Computed values

DFT-PBEsol gives Mg2ZrPt3 (space group No. 123) a bulk elastic modulus of 136 GPa.